Computed values

compound & system & method & remark & thermodynamic threshold (T = 0 K) [eV] \\
\hline
gas-phase dissociative electron attachment e⁻ + tmeda → (CH3)2NCH2CH2N(CH2)CH3 + H⁻ & parent molecule: tetramethylethylenediamine & B2GP-PLYP-D3(BJ)//ωB97X-D3(BJ) & not checked against measurements & 3.27 \\
appearance of F⁺ from gaseous AlF2Br under electron impact (co-products: AlFBr + 2 e⁻) & - & PBE0-D3(BJ)//ωB97X-D3(BJ) & not checked against measurements & 23.74 \\
electron-impact ion-pair formation from gas-phase HOCH2CH2OH giving rearranged HOCH2CH2O⁺ and H⁻ & parent molecule: ethylene glycol & PBE0-D3(BJ)//ωB97X-D3(BJ) & not checked against measurements & 10.18 \\
gas-phase ion-pair formation e⁻ + Mo(tBu)Cl5 → Mo(tBu)Cl4⁺ (as loosely held pieces) + Cl⁻ + e⁻ & - & PBE0-D3(BJ)//ωB97X-D3(BJ) & not checked against measurements; the neutral has a lower form & 4.79 \\